Simulation summary

m-lanthanum niobate, Hf$_{Nb}$, 1/4 substitution by DFT-PBEsol -> total spin moment per cell 0.903 μB, maximum local spin moment 0.181 μB
double perovskite LaMgNaTeO$_6$, vanadium on the Te site, 1/4 substitution by SCAN -> total spin moment per cell 1 μB, maximum local spin moment 0.505 μB
elpasolite-type FeLiK$_2$F$_6$, Li$_{Fe}$ (q = 0), 40 atoms per supercell by r2SCAN+rVV10 -> total spin moment per cell 13 μB, maximum local spin moment 3.659 μB
HgCd$_7$S$_2$Se$_6$ [P3m1], V$_{Cd}$ (q = 0) (site 2 of 3), 32 atoms per supercell by DFT (r2SCAN) (remark: doubtful: the moment doesn't fit the electron count, so bands are partly filled on this k-mesh) -> total spin moment per cell 0.730 μB, maximum local spin moment 0.120 μB
ZrGe4SiN8 [R3m], neutral N vacancy (next to 3 Ge and 1 Si), 28-atom cell by DFT (r2SCAN) (remark: doubtful: the moment doesn't fit the electron count, so bands are partly filled on this k-mesh) -> total spin moment per cell 0.562 μB, maximum local spin moment 0.072 μB
orthorhombic lanthanum tantalate, Rh$_{Ta}$, with 25% rhodium by DFT (r2SCAN) -> total spin moment per cell 2 μB, maximum local spin moment 0.942 μB
AlB2-type manganese diboride, Ge$_{Mn}$, 1/8 substitution by DFT (r2SCAN) (remark: not the ground state; doubtful) -> total spin moment per cell 23.06 μB
Mn2CoAl [F-43m], Sb substituting for Al, 25% Sb by SCAN -> total spin moment per cell 34 μB, maximum local spin moment 3.679 μB
IrLi$_3$O$_4$ [P$\bar{1}$], V$_{Li}$ (q = 0) (site 2 of 2), 32 atoms per supercell by DFT (r2SCAN) (remark: doubtful) -> total spin moment per cell 0.998 μB
AuSr$_4$N$_2$I [R$\bar{3}$m], Te$_{I}$, 1/4 substitution by AM05 (remark: doubtful: the moment doesn't fit the electron count, so bands are partly filled on this k-mesh) -> total spin moment per cell 0.556 μB, maximum local spin moment 0.095 μB
CdTlRbSe$_2$ [C2/m], As$_{Se}$ (3-fold site), 1/12 substitution by HLE16 -> total spin moment per cell 0.997 μB, maximum local spin moment 0.389 μB
MnTl$_2$NaCl$_6$ [I4/m], Sr$_{Na}$, 1/5 substitution by DFT-PBEsol -> total spin moment per cell 21 μB, maximum local spin moment 3.716 μB
ScGeNbO$_6$ [P4$_2$nm], V$_{Ge}$ (q = 0), 36 atoms per supercell by DFT (r2SCAN) (remark: doubtful) -> total spin moment per cell 4 μB
CuAgSr$_2$As$_2$ [P$\bar{6}$m2], V$_{As}$ (q = 0) (next to 3 Cu), 24 atoms per supercell by DFT-PBEsol (remark: doubtful) -> total spin moment per cell 0.416 μB, maximum local spin moment 0.015 μB
N$_5$S$_5$Cl [C2/c], C$_{N}$ (site 1 of 3), 1/20 substitution by rVV10 -> total spin moment per cell 1 μB, maximum local spin moment 0.164 μB
InAl7N8 [Cm], neutral Al vacancy (site 4 of 5), 32-atom cell by r2SCAN+D3(BJ)-ATM -> total spin moment per cell 3 μB, maximum local spin moment 0.611 μB